Computed values

compound	space group	theory	remark	result
GaAl$_{2}$P$_{2}$Sb	Imm2	DFT-LDA	-	harmonic mean of the directional hole effective masses 0.237 m₀; shear modulus (VRH average) 41.11 GPa; Young's modulus E in the Hill approximation 104.7 GPa; isotropic Poisson ratio (VRH) 0.274; empirical Vickers hardness estimate 6.208 GPa
Ti$_{3}$Mo$_{3}$AgAl intermetallic	R3	HSE	-	computed band gap E$_{g}$ 0.00 eV
Sr$_{4}$SSe$_{3}$	P4/mmm	r²SCAN	without LO-TO splitting	top zone-centre optical mode 225 1/cm
rubidium sodium lithium selenide (Rb$_{2}$NaLiSe$_{2}$)	P$\bar{4}$m2	SevenNet-l3i5 (machine-learned potential)	without LO-TO splitting	top zone-centre optical mode 253 1/cm